First-principles data

Compound, Symmetry, Method, Remark, Result, observed
Sr₂BN₂H, "Cmcm, no. 63", r2SCANh, -, computed smallest direct gap 3.41 eV; ρ 3.71 g/cm3; decomposition energy (negative if stable) 47 meV per atom, -
HT-LiCoO₂, -, PBE, -, magnetic moment 0.00 μ_B/atom, -
LiAlO₂, "P6₃mc, no. 186", "r2SCAN, from the elastic constants", -, compressional wave speed in the polycrystal 8.35 km s⁻¹; S-wave velocity V_S of the polycrystalline aggregate 4.31 km s⁻¹; Debye characteristic temperature from elastic data 592 K, "LiAlO2 (phase not stated): Debye temperature = 676 K (calorimetric, low-temperature heat capacity)"
LiSrLaFeO₆, "Cm, no. 8", r2SCAN+U, -, magnetic moment 0.20 μ_B/atom, -
Ti₃Ag₂, "I4/mmm, no. 139", r2SCAN, -, formation energy -0.01 eV per atom, -
CdFeI₄, "I4̄, no. 82", r2SCAN+U+rVV10, -, formation energy -0.53 eV per atom, -
(C4H6N2)Br2, C2/m, r2SCAN+D4, -, magnetic moment 0.00 μ_B/atom, -
LiEuSb, "P6₃/mmc, no. 194", r2SCAN+rVV10, -, highest magnetic moment on any atom 6.91 Bohr magnetons; magnetic polarization J 1.05 T; unsigned degree of spin polarisation at E_F 100 %; energy of the lowest non-ferromagnetic order relative to the ferromagnetic state 12 meV per magnetic atom, -
VSO₄·H₂O, "C2/c, no. 15", r2SCAN, the magnetic order is undecided, magnetic moment 0.33 μ_B/atom, -
CsMg₂Se₂Br, "Pmc2₁, no. 26", r2SCANh, -, cell volume per atom 31.6 Å^3/atom, -
IrSbTe, "P2₁3, no. 198", r2SCAN, -, magnetic moment 0.00 μ_B/atom, -
RbMnCoAs₂, "P4/mmm, no. 123", r2SCAN, -, ρ 5.19 g/cm3; cohesive energy per atom 3.35 eV per atom; density of states at the Fermi level 0.447 per eV per atom, -